{"formula": "NiPd3Si4", "sg": "I4mm", "xc": "SevenNet-0 (machine-learned potential)", "remark": "doubtful", "ΔE_mix vs. Pmmn NiSi and Pmmn PdSi [meV atom⁻¹]": 27.71}